AgGa2O2(AsO4) in No. 15 | r²SCAN shifted to the HSE06 gap | refractive index n along [100] at λ = 589 nm 1.80 | refractive index nb at 589 nm 1.81 | refractive index at 589 nm normal to the ab plane 1.84
GdZn3N3 in No. 194 | r2SCAN | me* (∥ ab) 0.16 m_e | electron effective mass along the c axis 0.20 m_e